{"compound": "La6As2PSb3", "space_group": "C2/m", "method": "r2SCAN", "mean atomic volume [Å³/atom]": 32}